Simulation summary

BaHg2Si2Se7 [Pc], +3% biaxial strain in the (001) plane by DFT (PBEsol) (remark: doubtful) -> hole conductivity effective mass (directional harmonic mean) 1.087 m₀
HfPtS4 [P2/m, #10] by r²SCAN+rVV10 -> hole conductivity effective mass (directional harmonic mean) 0.601 m₀
CdAlS2Cl [P2/m, #10] by r²SCAN+D3(BJ) -> hole conductivity effective mass (directional harmonic mean) 0.850 m₀
Tl3AsS3 [R3m] by DFT (PBE) -> hole conductivity effective mass (directional harmonic mean) 1.001 m₀
Li4ScNbN4 [P2/m, #10] by DFT (PBEsol) -> hole conductivity effective mass (directional harmonic mean) 0.478 m₀
orthorhombic SiSe2 [Ibam], -1.5% biaxial strain in the (100) plane by PBEsol+D3(BJ) -> hole conductivity effective mass (directional harmonic mean) 1.268 m₀
LaYAl2O6 [I-42m, #121] by DFT (r2SCAN) (remark: doubtful) -> hole conductivity effective mass (directional harmonic mean) 1.127 m₀
indium(III) fluoride [R-3c, #167] by rSCAN (remark: doubtful) -> hole conductivity effective mass (directional harmonic mean) 2.947 m₀